Relaxed structures from a DFT study of these cases:
- an As vacancy with added H near the interface of Al2O3 on In-terminated InAs(001)
- an As vacancy near the interface of Al2O3 on In-terminated InAs(001)

They can include metastable forms and reference structures, such as a clean host or a free molecule. Learned potentials proposed many of the starting structures, and made any amorphous part.

A periodic cell (Al62As39H3In48O104, charge -2), relaxed in HSE06:
256
Lattice="12.2171 0 0 0 12.2171 0 -0.1269 -0.2775 28.9809" pbc="T T T"
In 3.311 5.462 0.029
In 2.676 0.148 0.323
In 6.317 8.775 0.493
In 6.146 3.019 0.648
In 8.947 6.148 0.609
In 11.943 8.988 0.572
In 9.303 11.77 0.649
As 1.385 4.222 1.454
As 4.45 7.349 1.651
As 1.437 10.581 1.813
As 10.727 1.354 1.886
As 4.378 1.49 1.856
As 7.414 10.611 1.989
As 7.531 4.603 2.156
As 10.595 7.431 2.153
In 2.831 3.004 3.348
In 0.046 5.802 3.297
In 2.985 8.971 3.252
In 9.126 2.924 3.401
In 5.878 12.162 3.444
In 5.882 6.069 3.523
In 9.014 9.061 3.489
In -0.002 12.086 3.473
As 1.462 7.46 4.828
As 7.508 1.428 4.898
As 10.673 4.416 4.916
As 4.359 4.471 4.94
As 4.422 10.518 4.885
As 10.591 10.591 4.941
As 1.45 1.443 4.968
As 7.475 7.561 4.99
In 5.944 2.947 6.446
In 9.066 5.973 6.405
In 12.11 8.981 6.413
In 12.095 2.899 6.529
In 2.898 6.006 6.517
In 5.981 9.093 6.51
In 2.953 12.08 6.464
In 9.034 12.116 6.469
As 7.494 4.485 7.922
As 1.389 10.559 7.932
As 4.436 1.417 7.996
As 10.531 1.407 8.013
As 1.371 4.465 8.024
As 4.477 7.523 7.988
As 10.555 7.491 7.964
As 7.499 10.621 8.013
In 8.966 2.966 9.515
In 5.986 5.979 9.539
In 9.031 9.049 9.522
In 2.962 9.088 9.476
In 12.101 12.085 9.524
In 6 -0.044 9.578
In 2.851 2.903 9.583
In 12.003 5.928 9.573
As 1.449 7.484 10.888
As 4.469 4.406 11.04
As 10.551 10.582 11.019
As 4.406 10.664 11.031
As 1.179 1.528 11.117
As 7.533 1.451 11.102
As 10.458 4.414 11.109
As 7.486 7.533 11.055
In -0.002 9.055 12.385
In 2.817 0.019 12.496
In 2.861 5.933 12.487
In 5.973 9.131 12.548
In 8.915 5.926 12.644
In 9.432 0.244 12.656
In 6.038 2.988 12.676
In 11.361 2.566 12.919
As 10.765 7.447 13.826
As 1.269 4.302 13.895
As 4.261 7.609 13.949
As 7.615 10.776 13.879
As 1.2 10.783 13.973
As 4.421 1.358 14.148
As 7.531 4.41 14.352
In 9.243 9.161 15.114
H 7.438 2.053 15.394
In 3.111 3.256 15.422
In 2.812 9.397 15.405
In 0.028 5.991 15.457
In 5.731 5.997 15.458
In 5.85 11.786 15.607
H 8.263 7.72 15.657
In 11.486 11.835 15.716
In 10.559 2.984 15.917
O 7.084 1.368 15.968
O 4.657 10.054 16.147
O 11.022 9.731 16.218
O 3.993 4.972 16.365
O 10.892 5.046 16.749
O 6.329 7.525 16.832
O 1.376 6.656 16.991
Al 5.066 8.68 17.209
O 8.305 9.773 17.234
O 1.055 0.119 17.293
O 2.399 2.656 17.328
O 8.986 2.591 17.359
Al 3.032 5.989 17.448
O 3.697 7.622 17.393
O 1.8 9.648 17.445
Al 7.925 8.036 17.482
O 9.733 7.655 17.619
Al 7.341 1.321 17.702
O 6.105 0.005 17.825
O 11.499 2.154 17.804
O 8.191 5.271 17.826
Al 9.802 5.913 17.792
Al 10.774 9.1 17.81
Al 0.961 1.728 17.922
Al 1.462 8.069 18.092
Al 1.86 11.188 18.327
O 8.724 0.41 18.394
Al 8.249 3.705 18.515
Al 8.706 10.894 18.486
O 5.66 9.579 18.576
Al 10 1.729 18.715
O 6.772 2.718 18.687
O 10.464 10.59 18.767
Al 2.952 3.174 18.941
O 2.637 4.921 18.935
O 12.052 8.402 18.857
Al 5.124 11.226 18.892
O 3.449 11.523 18.85
O 7.522 7.702 19.224
O 5.566 5.095 19.365
O 10.022 5.815 19.541
O 2.269 7.435 19.509
O 1.613 2.166 19.59
O 9.241 2.998 19.839
Al 6.399 6.484 19.846
O 8.064 10.19 19.925
O 0.819 11.499 19.878
O 4.248 2.64 20.04
Al 5.82 3.506 19.964
Al 6.585 9.136 20.124
Al 11.232 11.45 20.106
O 10.693 0.902 20.224
Al 1.958 5.77 20.412
O 0.207 6.143 20.405
O 5.297 7.797 20.382
Al 11.712 7.826 20.527
O 11.559 3.357 20.569
Al 11.134 4.999 20.596
Al 3.586 7.912 20.553
O 5.592 10.843 20.686
Al 9.113 6.566 20.914
Al 0.894 2.816 21.049
O 9.947 8.108 20.966
O 7.485 6.044 21.214
O 3.066 9.449 21.237
Al 1.555 -0.04 21.385
Al 10.133 2.353 21.353
Al 8.94 9.706 21.399
O 6.653 3.57 21.5
O 3.173 6.487 21.516
O 10.615 10.522 21.497
O 3.31 0.134 21.584
Al 4.256 1.702 21.636
O 1.748 4.263 21.553
O 5.941 1.145 21.722
Al 4.149 10.736 21.811
O 0.348 8.318 21.937
O 7.405 8.752 21.893
O 10.1 5.415 21.968
O 0.845 1.412 22.101
Al 6.637 11.81 22.244
O 8.809 1.59 22.262
O 8.278 11.122 22.343
O 0.869 10.955 22.431
Al 1.726 9.377 22.481
Al 7.045 5.057 22.641
Al 7.17 2.3 22.68
O 3.695 2.767 22.874
O 11.004 2.983 23.004
O 5.294 5.112 23.037
Al 4.092 6.389 22.979
Al 11.455 10.755 23.056
O 5.369 10.962 23.111
O 4.91 7.863 23.26
Al 6.628 8.082 23.342
Al 9.012 0.161 23.417
Al 1.661 4.557 23.353
O 0.28 5.613 23.431
O 10.883 0.201 23.476
O 8.125 3.901 23.459
Al 10.764 4.963 23.601
O 2.993 10.413 23.594
Al 12.101 1.684 23.652
O 7.239 0.577 23.801
Al 0.12 7.482 23.796
O 1.846 8.234 23.782
Al 4.703 3.688 23.931
O 7.345 6.518 23.89
O 2.946 5.58 24.091
O 6.106 2.674 24.204
O 11.546 9.391 24.159
O 1.135 3.145 24.276
O 10.606 6.738 24.255
Al 4.264 11.287 24.395
O 6.654 9.019 24.922
O 8.981 11.299 24.936
O 4.45 0.626 25.073
Al 8.354 3.593 25.148
Al 2.633 9.191 25.06
O 0.605 0.92 25.248
Al 6.452 1.237 25.31
O 10.043 4.241 25.261
Al 7.523 10.437 25.494
O 4.453 4.385 25.59
Al 7.264 6.322 25.68
O 0.493 7.61 25.682
O 4.265 10.124 25.716
Al 3.621 6.002 25.787
O 3.498 7.814 25.811
O 8.161 1.999 25.906
Al 1.34 2.46 25.88
Al 11.989 9.283 25.893
Al 10.398 6.872 25.97
Al 5.178 8.434 26.025
O 1.441 10.2 26.001
O 7.23 4.572 26.15
O 5.638 6.735 26.225
O 6.462 11.684 26.18
O 8.684 7.044 26.418
Al 0.67 11.798 26.427
O 11.386 10.915 26.453
Al 9.7 11.159 26.558
Al 4.096 1.292 26.661
O 5.64 2.128 26.768
O 2.747 2.263 26.794
Al 5.652 3.908 26.759
Al 10.921 4.059 26.806
O 10.68 8.41 26.827
O 11.457 5.732 26.946
O 8.425 9.946 26.918
O 0.205 3.169 26.992
O 2.398 5.707 27.082
Al 0.825 6.63 27.119
Al 5.14 10.905 27.074
Al 8.716 1.787 27.611
O 5.554 9.3 27.632
O 9.449 0.187 27.719
Al 9.098 8.544 27.725
O 4.058 -0.144 27.76
O 10.082 2.89 27.832
O 0.938 0.362 28.016
H 9.299 5.092 28.146
O 5.037 4.243 28.386
O 0.904 7.568 28.539
In 11.971 2.102 28.808
O 7.571 1.715 28.875
O 7.991 7.698 28.867
O 10.036 9.683 28.937

A periodic cell (Al62As39H3In48O104, charge -1, net moment 1 μB), relaxed in HSE06:
256
Lattice="12.2171 0 0 0 12.2171 0 -0.1269 -0.2775 28.9809" pbc="T T T"
In 3.297 5.463 0.023
In 2.664 0.153 0.326
In 6.304 8.781 0.502
In 6.132 3.018 0.639
In 8.932 6.149 0.606
In 11.928 8.994 0.572
In 9.284 11.782 0.653
As 1.376 4.221 1.456
As 4.44 7.344 1.652
As 1.429 10.578 1.813
As 10.718 1.355 1.892
As 4.372 1.487 1.859
As 7.409 10.609 2.001
As 10.587 7.427 2.15
As 7.52 4.596 2.151
In 2.974 8.962 3.248
In 2.823 2.999 3.346
In 0.036 5.796 3.292
In 9.113 2.918 3.4
In 5.869 12.157 3.447
In 5.872 6.059 3.519
In 9.01 9.053 3.489
In -0.015 12.076 3.47
As 1.458 7.444 4.831
As 7.502 1.418 4.906
As 10.666 4.405 4.914
As 4.353 4.46 4.945
As 4.416 10.505 4.883
As 1.44 1.431 4.963
As 7.471 7.547 4.987
As 10.591 10.573 4.951
In 5.936 2.934 6.447
In 9.06 5.958 6.393
In 12.109 8.956 6.415
In 2.94 12.063 6.447
In 12.086 2.881 6.52
In 2.89 5.988 6.521
In 5.974 9.076 6.5
In 9.03 12.1 6.465
As 7.49 4.477 7.921
As 1.394 10.537 7.934
As 4.416 1.397 7.989
As 10.531 1.387 8.017
As 1.367 4.431 8.031
As 10.563 7.449 7.969
As 4.473 7.509 7.99
As 7.499 10.595 8.011
In 5.975 -0.075 9.545
In 8.967 2.956 9.496
In 5.979 5.964 9.533
In 9.035 9.011 9.496
In 2.968 9.072 9.478
In 12.109 12.062 9.511
In 2.841 2.872 9.591
In 12.001 5.877 9.586
As 1.456 7.449 10.879
As 4.468 4.38 11.032
As 7.503 7.506 11.047
As 10.555 10.549 10.997
As 4.417 10.643 11.048
As 1.175 1.478 11.147
As 7.479 1.46 11.052
As 10.45 4.36 11.146
In -0.03 8.99 12.353
In 2.859 0.021 12.516
In 9.345 0.213 12.517
In 2.866 5.899 12.479
In 6.025 9.129 12.534
In 8.896 5.89 12.648
In 6.037 2.99 12.681
In 11.302 2.437 12.907
As 10.765 7.404 13.823
As 1.251 4.273 13.881
As 4.335 7.557 13.9
As 7.639 10.801 13.901
As 1.377 10.573 13.953
As 4.411 1.392 14.175
As 7.537 4.383 14.375
In 9.278 9.147 15.062
H 7.442 2.069 15.383
In 3.096 3.309 15.444
In 0.046 5.973 15.452
In 5.734 5.974 15.491
In 2.907 9.164 15.533
H 8.224 7.798 15.623
In 5.826 11.827 15.597
In 11.923 11.614 15.734
O 7.142 1.35 15.948
In 10.538 3.003 15.904
O 4.737 10.041 16.117
O 11.058 9.737 16.219
O 3.967 5.019 16.403
O 10.96 4.989 16.773
O 6.403 7.486 16.879
O 1.365 6.729 16.974
O 3.763 7.69 17.222
Al 5.185 8.701 17.193
O 1.117 0.096 17.309
O 2.393 2.65 17.327
O 8.995 2.597 17.365
O 8.577 9.682 17.367
Al 3.022 6.082 17.482
O 9.783 7.563 17.532
Al 8.001 7.962 17.52
O 1.761 9.642 17.489
Al 7.349 1.337 17.691
O 6.117 0.021 17.811
O 11.491 2.065 17.756
O 8.222 5.262 17.815
Al 9.853 5.852 17.798
Al 10.603 9.149 17.803
Al 0.965 1.721 17.928
Al 1.293 8.095 18.124
O 8.718 0.432 18.408
Al 1.895 11.163 18.385
Al 8.248 3.705 18.523
O 5.797 9.607 18.54
Al 8.747 10.934 18.56
Al 10.006 1.733 18.726
O 6.765 2.729 18.673
O 10.509 10.673 18.784
O 3.498 11.48 18.841
Al 2.944 3.192 18.935
O 2.62 4.936 18.924
O 11.93 8.435 18.877
Al 5.175 11.223 18.895
O 5.567 5.106 19.345
O 7.593 7.678 19.272
O 2.315 7.426 19.392
O 1.6 2.185 19.586
O 10.027 5.831 19.552
O 9.236 3.002 19.842
Al 6.396 6.49 19.846
O 0.852 11.527 19.904
O 4.242 2.65 20.028
Al 5.813 3.516 19.955
O 8.083 10.213 19.966
Al 6.612 9.147 20.147
Al 11.262 11.481 20.145
O 10.71 0.931 20.244
O 5.287 7.822 20.303
Al 1.946 5.774 20.4
O 0.208 6.189 20.396
Al 3.575 7.935 20.515
O 11.555 3.392 20.555
Al 11.14 5.037 20.626
Al 11.659 7.857 20.552
O 5.593 10.817 20.684
Al 9.074 6.588 20.893
Al 0.881 2.833 21.049
O 9.916 8.126 21
O 7.457 6.048 21.226
O 3.045 9.46 21.209
Al 1.569 -0.019 21.424
Al 10.13 2.376 21.364
Al 8.944 9.72 21.443
O 6.64 3.576 21.493
O 1.734 4.285 21.55
O 3.151 6.523 21.482
O 10.621 10.54 21.515
O 3.324 0.136 21.579
Al 4.264 1.706 21.628
O 5.947 1.144 21.709
Al 4.149 10.726 21.819
O 0.339 8.35 21.927
O 7.392 8.761 21.9
O 10.08 5.447 21.973
O 0.846 1.436 22.11
O 8.807 1.601 22.267
Al 6.645 11.825 22.268
O 8.281 11.127 22.377
Al 1.72 9.39 22.475
O 0.867 10.976 22.455
Al 7.022 5.066 22.65
Al 7.165 2.312 22.679
O 3.686 2.768 22.858
O 11.001 3.004 22.993
O 5.265 5.122 23.019
Al 4.068 6.405 22.955
Al 11.453 10.775 23.08
O 5.375 10.97 23.114
O 4.897 7.879 23.196
Al 6.609 8.089 23.347
Al 9.012 0.181 23.438
Al 1.636 4.582 23.354
O 0.257 5.639 23.419
O 10.88 0.222 23.492
O 8.111 3.911 23.458
Al 10.74 4.995 23.607
O 3.009 10.413 23.569
Al 12.096 1.708 23.661
O 7.234 0.596 23.805
Al 0.105 7.506 23.809
O 1.832 8.251 23.778
Al 4.685 3.695 23.92
O 7.317 6.524 23.899
O 2.926 5.602 24.075
O 6.091 2.686 24.196
O 11.535 9.399 24.165
O 1.12 3.17 24.282
O 10.591 6.76 24.266
Al 4.265 11.296 24.395
O 6.632 9.027 24.927
O 8.971 11.312 24.949
O 4.434 0.639 25.068
Al 8.341 3.607 25.15
Al 2.624 9.203 25.056
O 0.6 0.941 25.252
Al 6.439 1.253 25.311
O 10.03 4.256 25.26
Al 7.511 10.445 25.499
O 4.439 4.399 25.576
Al 7.248 6.333 25.69
O 0.489 7.627 25.687
O 4.248 10.137 25.72
Al 3.608 6.014 25.777
O 3.494 7.824 25.791
O 8.149 2.011 25.905
Al 1.33 2.483 25.887
Al 11.981 9.296 25.902
Al 10.381 6.886 25.98
Al 5.165 8.447 26.046
O 1.433 10.219 25.988
O 7.214 4.582 26.15
O 5.623 6.746 26.237
O 6.445 11.694 26.175
O 8.668 7.057 26.424
Al 0.662 11.816 26.427
O 11.38 10.927 26.457
Al 9.691 11.163 26.57
Al 4.08 1.305 26.657
O 5.626 2.14 26.762
O 2.74 2.287 26.796
Al 5.633 3.92 26.753
Al 10.906 4.072 26.81
O 10.668 8.424 26.834
O 11.444 5.746 26.946
O 8.409 9.954 26.925
O 0.192 3.185 26.998
O 2.389 5.72 27.076
Al 0.815 6.641 27.122
Al 5.125 10.92 27.078
Al 8.704 1.794 27.61
O 5.536 9.316 27.643
O 9.442 0.196 27.724
Al 9.084 8.555 27.735
O 4.042 -0.127 27.759
O 10.068 2.899 27.833
O 0.93 0.375 28.018
H 9.282 5.099 28.138
O 5.021 4.248 28.382
O 0.895 7.578 28.541
In 11.955 2.109 28.809
O 7.556 1.71 28.871
O 7.978 7.705 28.875
O 10.022 9.695 28.942

A periodic cell (Al62As40H3In48O104, charge -1), relaxed in r2SCAN:
257
Lattice="12.2171 0 0 0 12.2171 0 -0.1269 -0.2775 28.9809" pbc="T T T"
In 3.283 5.453 0.027
In 2.686 0.178 0.336
In 8.937 6.13 0.55
In 6.305 8.755 0.514
In 11.937 9.034 0.499
In 6.157 2.985 0.615
In 9.221 11.844 0.638
As 1.375 4.193 1.433
As 4.436 7.327 1.636
As 1.455 10.574 1.779
As 10.729 1.335 1.907
As 4.405 1.484 1.865
As 7.4 10.608 1.995
As 7.55 4.569 2.118
As 10.63 7.403 2.061
In 0.064 5.794 3.247
In 2.997 8.963 3.217
In 2.854 3.016 3.323
In 9.147 2.918 3.387
In 9.057 9.04 3.399
In 0.008 12.045 3.45
In 5.891 6.031 3.477
In 5.897 12.156 3.458
As 1.494 7.433 4.795
As 1.483 1.415 4.912
As 7.556 1.408 4.89
As 4.394 4.447 4.928
As 10.706 4.412 4.892
As 7.509 7.538 4.91
As 4.44 10.486 4.875
As 10.616 10.541 4.908
In 9.104 5.985 6.342
In 6.006 2.925 6.427
In 12.148 8.944 6.359
In 2.954 12.048 6.416
In 9.066 12.075 6.449
In 12.172 2.896 6.463
In 2.947 6.001 6.482
In 6.012 9.03 6.457
As 4.445 1.394 7.917
As 10.658 1.35 7.929
As 7.516 4.537 7.869
As 10.627 7.441 7.931
As 1.434 10.499 7.906
As 1.421 4.455 7.995
As 4.509 7.505 7.99
As 7.574 10.505 7.962
H 7.548 1.388 8.255
In 8.769 2.662 9.228
In 6.273 0.13 9.352
In 12.145 12.031 9.442
In 2.945 2.897 9.473
In 12.018 5.853 9.548
In 6.037 5.967 9.515
In 9.085 8.957 9.458
In 3.05 9.117 9.477
As 1.481 7.467 10.821
As 4.593 10.718 10.919
As 1.405 1.369 10.998
As 10.419 4.246 10.958
As 4.527 4.357 11.011
As 7.575 7.469 11.045
As 10.597 10.536 10.964
As 7.558 1.478 11.252
In 0.019 8.989 12.344
In 2.941 5.953 12.386
In 3.004 -0.078 12.508
In 12.036 2.84 12.525
In 5.985 9.062 12.45
In 9.121 5.914 12.561
In 9.126 12.07 12.558
In 5.973 2.932 12.75
As 4.382 7.516 13.892
As 10.813 7.472 13.876
As 1.42 10.563 13.946
As 1.411 4.428 13.952
As 7.482 10.62 13.97
As 10.68 1.233 14.226
As 7.467 4.559 14.237
As 4.405 1.37 14.252
In 9.215 9.116 15.157
In 8.77 2.588 15.377
In 3.146 3.292 15.52
In -0.006 5.947 15.521
In 2.932 9.135 15.502
In 5.714 6.024 15.629
H 8.253 7.68 15.706
In 12.027 11.65 15.707
In 5.881 11.88 15.719
O 7.195 1.329 16.015
O 4.716 10.094 16.14
O 11.004 9.887 16.263
O 3.989 5.016 16.5
O 10.891 5.122 16.769
O 6.364 7.549 16.947
O 1.373 6.714 16.997
O 1.167 0.08 17.235
O 3.754 7.706 17.154
Al 5.145 8.769 17.23
O 8.299 9.807 17.275
O 2.369 2.627 17.351
O 8.916 2.669 17.435
O 1.739 9.639 17.483
Al 3.017 6.099 17.571
O 9.747 7.731 17.623
Al 7.95 8.062 17.578
Al 7.254 1.364 17.781
O 11.452 1.817 17.824
O 8.146 5.349 17.84
Al 9.797 5.955 17.757
Al 0.916 1.691 17.938
Al 10.735 9.2 17.858
O 6.004 0.084 17.955
Al 1.33 8.083 18.13
Al 1.846 11.153 18.39
O 8.652 0.466 18.46
Al 8.66 10.957 18.532
Al 8.202 3.788 18.581
O 5.686 9.634 18.622
Al 9.969 1.764 18.723
O 6.711 2.796 18.748
O 10.424 10.673 18.805
O 11.998 8.47 18.923
O 3.411 11.494 18.939
Al 2.927 3.146 18.967
O 2.605 4.886 18.959
Al 5.088 11.25 19.004
O 2.406 7.371 19.331
O 7.561 7.721 19.32
O 5.507 5.138 19.444
O 10.021 5.897 19.5
O 1.591 2.133 19.607
O 9.196 3.057 19.875
Al 6.373 6.518 19.897
O 0.772 11.541 19.887
O 8.029 10.236 19.965
O 4.219 2.653 20.096
Al 5.786 3.552 20.059
Al 6.564 9.171 20.2
Al 11.18 11.526 20.157
O 10.601 0.95 20.323
Al 1.94 5.719 20.425
O 0.226 6.192 20.355
O 5.264 7.833 20.364
O 11.541 3.405 20.505
Al 3.554 7.928 20.55
Al 11.128 5.053 20.553
Al 11.636 7.837 20.57
Al 9.063 6.629 20.848
O 5.54 10.804 20.778
Al 0.835 2.812 21.045
O 9.891 8.175 20.97
O 2.975 9.437 21.242
O 7.458 6.088 21.251
Al 1.528 -0.04 21.416
Al 10.087 2.411 21.377
Al 8.923 9.75 21.438
O 3.096 6.525 21.51
O 10.602 10.552 21.532
O 3.284 0.104 21.631
O 6.686 3.598 21.586
O 1.719 4.245 21.577
O 5.915 1.102 21.67
Al 4.216 1.662 21.65
O 10.107 5.537 21.889
O 7.35 8.822 21.942
Al 4.081 10.672 21.936
O 0.299 8.299 21.969
O 0.823 1.419 22.114
Al 6.591 11.752 22.248
O 8.761 1.692 22.357
O 8.271 11.183 22.357
Al 1.658 9.355 22.514
O 0.842 10.954 22.471
Al 7.066 2.191 22.617
Al 7.082 5.161 22.722
O 3.818 2.722 22.941
O 10.972 2.994 22.95
O 5.277 5.184 23.006
Al 4.033 6.428 22.972
Al 11.418 10.784 23.103
O 4.824 7.94 23.174
O 5.358 10.951 23.184
Al 1.508 4.597 23.359
O 0.134 5.631 23.414
Al 6.537 8.174 23.392
Al 8.975 0.218 23.457
O 10.849 0.235 23.511
O 8.454 4.349 23.526
Al 10.444 4.973 23.597
O 3.012 10.415 23.605
Al 12.067 1.718 23.659
O 7.152 0.594 23.798
Al 0.019 7.448 23.799
O 1.795 8.243 23.841
Al 4.784 3.748 23.925
O 2.846 5.591 24.05
O 7.233 6.636 23.973
O 6.332 2.864 24.19
O 11.495 9.389 24.178
O 1.076 3.159 24.278
O 10.472 6.748 24.296
Al 4.259 11.332 24.458
O 6.577 9.098 24.973
O 8.939 11.356 24.958
O 4.481 0.709 25.062
Al 8.341 3.642 25.132
Al 2.674 9.19 25.07
O 0.635 0.916 25.239
Al 6.487 1.299 25.34
O 10.071 4.164 25.346
Al 7.492 10.487 25.54
O 4.502 4.527 25.558
Al 3.417 5.966 25.734
O 0.377 7.539 25.686
Al 7.32 6.414 25.765
O 3.566 7.769 25.784
O 4.217 10.17 25.788
O 8.178 2.023 25.902
Al 1.313 2.48 25.884
Al 11.992 9.287 25.903
Al 10.45 6.915 26.026
O 1.443 10.165 26.006
O 7.256 4.638 26.164
Al 5.206 8.452 26.176
O 6.449 11.752 26.226
O 11.394 10.935 26.418
Al 0.689 11.796 26.417
O 5.831 6.87 26.529
O 8.746 7.123 26.488
Al 4.099 1.406 26.643
Al 9.712 11.186 26.558
O 5.645 2.256 26.72
O 2.766 2.403 26.748
Al 5.668 4.053 26.782
Al 10.899 4.052 26.88
O 10.732 8.454 26.932
O 8.43 9.979 26.934
O 0.176 3.141 27.022
O 2.296 5.659 27.061
O 11.407 5.734 27.066
Al 5.118 10.991 27.126
Al 0.765 6.615 27.165
Al 8.729 1.8 27.612
O 4.046 -0.018 27.749
O 9.52 0.231 27.707
O 5.519 9.407 27.725
Al 9.101 8.582 27.766
O 10.056 2.915 27.946
O 0.966 0.37 27.996
H 9.111 5.061 28.053
O 5.022 4.271 28.408
O 0.968 7.61 28.531
O 7.542 1.587 28.841
In 11.947 2.057 28.824
O 8.013 7.74 28.929
O 10.009 9.754 28.974
